First-principles data

SrCo2(PO4)2 (No. 2) by r2SCAN+U → volume 11.8 Å^3/atom
CaLaNi2Al4 (No. 38) by DFT-r2SCAN → nearest-neighbour bond length d(Ni–Al) 2.45 angstrom, nearest-neighbour bond length d(Ca–Ni) 2.90 angstrom, nearest-neighbour bond length d(La–Ni) 2.93 angstrom
CaZrTi2O7 (No. 5) by DFT-r2SCAN → elastic constant C46 13.5 GPa
KPdPu2Se4 (No. 63) by r2SCAN+rVV10 → magnetic polarization J 0.52 T, spin polarisation at the Fermi level 65 %
NaCuMnSe2S (No. 63) by DFT-r2SCAN → Vzz at the Na nucleus 0.16 ×10²¹ V/m², Na quadrupolar asymmetry parameter ηQ 0.93, magnitude of the Na quadrupole coupling constant 0.413 MHz, highest-frequency Na NQR line 0.235 MHz, Vzz at the Cu nucleus -0.44 ×10²¹ V/m², Cu quadrupolar asymmetry parameter ηQ 0.53
VAsTe4 (C2/m) by r2SCAN+rVV10 → elastic shear modulus 14.2 GPa, Young's modulus of elasticity 37.0 GPa, lateral contraction ratio ν 0.30, density 6.26 g/cc, incompressibility K 26.1 GPa, universal anisotropy index A^U 6.5
W2FeIr9 (No. 123) by DFT-r2SCAN (remark: metallic, and in good metals electrons carry most of the heat) → B/G 1.59, speed of sound (longitudinal) 5.52 km s⁻¹, transverse speed of sound 3.23 km s⁻¹, average speed of sound 3.58 km s⁻¹, T_Debye 440 K, κL,min 1.1 W m-1 K-1
Sc2Ni4Pd2B (P4/mmm) by DFT-r2SCAN → elastic shear modulus 55.7 GPa, Young's modulus of elasticity 151 GPa, lateral contraction ratio ν 0.35, density 7.87 g/cc, incompressibility K 170 GPa, universal anisotropy index A^U 0.30
Ca3CuAl3Si2 (No. 189) by DFT-r2SCAN → product of resistivity and electron mean free path along the least favourable axis 42.9 ×10⁻¹⁶ Ω m²
C6H10N4 (No. 14) by r2SCAN+rVV10 shifted to the HSE06 gap → direct-transition absorption onset at α = 1 × 10⁴ cm⁻¹ 4.05 eV, theoretical absorption onset relative to the band gap 0.21 eV, direct-transition absorption onset at α = 10 × 10⁴ cm⁻¹ 4.11 eV, direct absorption coefficient at 589 nm 0.00 per μm, ideal PCE at 0.5 μm absorber thickness (direct transitions only) 0.0 %
Mo6FeNi3N2 (No. 4) by DFT-r2SCAN → Drude plasma frequency 1.41 eV, root mean square (RMS) electron velocity on the Fermi surface 1.24 ×10⁵ m/s, resistivity–mean free path product (ρλ) 33.4 ×10⁻¹⁶ Ω m², minimum plasma frequency 1.29 eV, largest principal plasma frequency 1.54 eV, ρλ along the most favorable axis 28.5 ×10⁻¹⁶ Ω m²
Zr6RuAs2 (No. 189) by DFT-r2SCAN (remark: metallic, and in good metals electrons carry most of the heat) → B/G 1.98, speed of sound (longitudinal) 5.43 km s⁻¹, transverse speed of sound 2.98 km s⁻¹, average speed of sound 3.32 km s⁻¹, T_Debye 365 K, κL,min 0.86 W m-1 K-1